First-principles data

Q: What does HSE06@PBE give for trigonal PbZnSSe (space group P3m1) (under uniaxial strain of +1.5% in the [0001] direction)?
A: The computed band gap is 0.93 eV.